Simulation summary

According to CHGNet 0.3.0 (machine-learned potential), CaMg2AsSb [P3m1] has an atomic volume of 26.4 Å³/atom.